According to HISS, gillespite-type SrCrSi4O10 has a GH of 39.10 GPa, a VRH-averaged elastic modulus E of 103.7 GPa, a c11 of 211.3 GPa, a c12 of 92.18 GPa, a c13 of 60.21 GPa and a c33 of 107.9 GPa. At the BEEF-vdW level, C21H12OSe2 (space group P2/c) shows an E_f of -0.02 eV/atom. At the SevenNet-0 (machine-learned potential) level, InB5P3As3 (space group Cm) (shear strain of +1.5% between the [100] and [010] directions) shows a strain-induced change in total energy of 0.406 meV per atom and a σ_shear of 0.603 GPa. According to DFT-HSE06, Cd2Zn3Ga3 (space group R32) (under biaxial strain of +3% in the (0001) plane, other dimensions fixed) (remark: doubtful) has a DOS near EF (about ±0.2 eV) of 0.254 states/eV per atom. According to WC, RbNa2Bi (space group Fm-3m) has an E_f of -0.45 eV/atom. According to DFT-HSE06, SC16 GaAs (space group Pa-3) (-4.5% uniaxial strain along [111], other dimensions held) has a strain-induced change in total energy of 20.17 meV per atom and a uniaxial stress (tension positive) of -6.968 GPa. At the DFT-r2SCAN level, Ga2SeTe2 (space group Imm2) (+2.25% uniaxial deformation along [100], cell otherwise fixed) shows a hole conductivity effective mass (directional harmonic mean) of 0.817 m₀, a strain-induced change in total energy of 3.204 meV per atom and a uniaxial stress (tension positive) of 1.542 GPa. According to r²SCAN+SOC, Mg2AlSi2 (space group Immm) has a DOS near EF (about ±0.2 eV) of 0.311 states/eV per atom.